monoclinic Ge1 S1 Se1 [P21/c] by r²SCAN => mass density 3.70 g/cm^3, E_hull (compound itself excluded from the hull) 8 meV atom⁻¹, E_coh 3.47 eV/atom [measured: Ge1 S1 Se1 (β): density = 3.6 g/cm³ (phase obtained by shock compression)]
CaTl2Bi [P4/mmm] by r2SCAN+rVV10 => mass density 9.33 g/cm^3, E_hull (compound itself excluded from the hull) 25 meV atom⁻¹, E_coh 2.81 eV/atom, N(EF) 0.30 per eV per atom
monoclinic Cr2 Nb1 O8 [C2/m], (001)-oriented surface by r2SCAN+rVV10 => vacuum work function 6.60 eV
Tb5Cu2Bi [I4/mcm] by r²SCAN => ΔEf -0.43 eV/atom